DFT results

DFT (r2SCAN) predicts that Na5NTe [P4/mmm, #123] has a ΔEf of -0.31 eV atom⁻¹.